Simulation summary

Compound & Symmetry & Case & Theory & Remark & Vacuum work function [eV] \\
\hline
AlAu$_{4}$ (101) surface & I4/m & 11.6 Å film & r2SCAN+SOC & - & 4.92 \\
In$_{2}$Ca$_{4}$O (001) surface & I4$_{1}$/amd & 20.5 Å film & DFT (PBEsol) & - & 3.28 \\
TiRu2Ni3Al4 & P4mm & (110) surface, 8.4 Å film & r2SCAN meta-GGA & - & 4.65 \\
In$_{3}$CuPt$_{2}$La$_{3}$ (10-10) surface & P-62m & 20.0 Å film & DFT (PBEsol) & - & 2.88 \\
In$_{3}$Y$_{4}$Mg (100) surface & I4/mmm & 10.5 Å film & N12 & - & 3.37 \\
AlNaP$_{2}$Se$_{6}$ & - & neutral Al-site vacancy (VAl) in a sheet, 40-atom cell & PBEsol+D3(BJ) & - & 6.07 \\
ZnCuHfMg (110) surface & F-43m & 4.5 Å film & DFT (PBEsol) & - & 3.98 \\
NiFeCaAs$_{2}$ (100) surface & I-4m2 & 4.0 Å film & PBEsol+SOC & not the ground state & 4.59 \\
Rh$_{2}$TaHf$_{3}$ (110) surface & P4/mmm & 6.9 Å film & r2SCAN+SOC & - & 4.16 \\
Al$_{2}$Y$_{4}$La (10-11) surface & R-3m & 13.5 Å film & HISS & - & 3.08 \\
Au$_{4}$Ta (110) surface & I4/mmm & 4.1 Å film & r2SCAN+D3(BJ) & - & 4.93 \\
TaNb6Mo2 & C2/m & (100) surface, 19.5 Å film & HSEsol & - & 3.82 \\
Nb$_{2}$Ta$_{2}$C$_{3}$ & - & (11-20)-oriented film, about 8 Å thick (on the ordered crystal's own axes), with V for the outermost Ta & HSE06 hybrid DFT & doubtful & 3.74 \\
SbSe2 & - & Bi substituting for Sb in a sheet, 1 in 12 & HSE06 hybrid DFT & - & 5.48 \\
Sn$_{2}$In$_{2}$Ag$_{3}$ (001) surface & C2/m & 9.6 Å film & DFT (PBEsol) & - & 4.26 \\
AuAsTe & P-1 & (100) surface, 11.8 Å film & HSE06 hybrid DFT & - & 4.89 \\
Ag$_{3}$Te (11-20) surface & P6$_{3}$/mmc & 9.2 Å film & r2SCAN+SOC & - & 4.68 \\
Sr$_{6}$Sb$_{3}$O$_{2}$ & - & (101)-oriented film, about 15 Å thick (on the ordered crystal's own axes), with N for the outermost O & vdW-DF2 & doubtful & 2.93 \\
Sc$_{5}$S$_{2}$ (100) surface & C2/c & 14.5 Å film & r2SCAN meta-GGA & - & 3.47 \\
Ca$_{4}$Sr$_{8}$Ba (100) surface & I4/m & 22.1 Å film & HSE06 hybrid DFT & - & 2.58 \\
TaHfSi (001) surface & I4/mmm & 7.2 Å film & DFT (PBEsol) & - & 3.40 \\
Al$_{3}$CuAg (11-20) surface & P-3m1 & 8.4 Å film & r2SCAN meta-GGA & - & 4.52 \\
SnMnSe$_{4}$ & - & neutral antisite Se on the Sn sublattice (SeSn) in a sheet, 36-atom cell & DFT (PBEsol) & - & 5.48 \\
Zn$_{4}$Ni$_{2}$Y (001) surface & P4$_{2}$/mnm & 6.0 Å film & DFT (PBEsol) & - & 4.09 \\